Computed values

At the BLYP level, LaCo2Ga5 (Immm) shows a DOS within ~0.4 eV of E$_{F}$ of 0.615 states/eV per atom.
According to HSE12, Ag5Ge (Amm2) has a DOS within ~0.4 eV of E$_{F}$ of 0.279 states/eV per atom.
At the HSE06 hybrid DFT level, PtSrGeSi$_{2}$ (No. 42) shows a DOS within ~0.4 eV of E$_{F}$ of 0.261 states/eV per atom and a maximum phonon frequency at Γ (simulation cell) of 410.1 1/cm.
At the SOGGA11 level, TiRhCoNi (Pmmm) shows a DOS within ~0.4 eV of E$_{F}$ of 1.098 states/eV per atom, a DOS spin polarization near E$_{F}$ of -32.43 %, a largest single-site spin moment (m$_{max}$) of 1.132 μ_B and an enthalpy of mixing ΔH$_{mix}$ from the P4/mmm end members TiRhCo$_{2}$ and TiRhNi$_{2}$ of 3.382 meV per atom.
According to r2SCAN meta-GGA, intermetallic CrPdFe$_{4}$ (No. 216) has a DOS within ~0.4 eV of E$_{F}$ of 0.866 states/eV per atom, a DOS spin polarization near E$_{F}$ of -4.58 %, a maximum phonon frequency at Γ (simulation cell) of 402.5 1/cm and a largest single-site spin moment (m$_{max}$) of 3.458 μ_B.
At the DFT (PBEsol) level, Pd$_{3}$Nb$_{3}$Ti$_{3}$Zr$_{2}$Hf (No. 35) shows a DOS within ~0.4 eV of E$_{F}$ of 0.942 states/eV per atom, a G$_{H}$ of 52.55 GPa, an E$_{VRH}$ of 141.3 GPa, a maximum phonon frequency at Γ (simulation cell) of 255.4 1/cm, an enthalpy of mixing ΔH$_{mix}$ from the P4mm end members HfTiNbPd and ZrTiNbPd of 0.175 meV per atom and a ν$_{VRH}$ of 0.344.
At the optB88-vdW level, intermetallic Zr$_{2}$AgAuZn$_{2}$ (No. 38) shows a DOS within ~0.4 eV of E$_{F}$ of 0.602 states/eV per atom.
At the DFT-LDA level, Pb7Ge4Si (P3m1) (on the lattice of Sn7Ge4Si) shows a DOS within ~0.4 eV of E$_{F}$ of 0.269 states/eV per atom.
At the r2SCAN meta-GGA level, intermetallic Ir$_{3}$PtSn$_{8}$ (No. 221) (remark: doubtful) shows a DOS within ~0.4 eV of E$_{F}$ of 0.318 states/eV per atom.
At the PBEsol+SOC level, Y$_{2}$InN (yttrium indium nitride) (No. 12) shows a DOS within ~0.4 eV of E$_{F}$ of 0.583 states/eV per atom.
At the r2SCAN meta-GGA level, Sn$_{7}$Ge$_{6}$Pb$_{3}$ (No. 6) shows a DOS within ~0.4 eV of E$_{F}$ of 0.100 states/eV per atom.
According to rVV10, HfNb2Au9 (P-3m1) (on the lattice of Nb2VAu9) (remark: doubtful: a missing or small moment may come from starting with too little spin, or none) has a DOS within ~0.4 eV of E$_{F}$ of 1.419 states/eV per atom.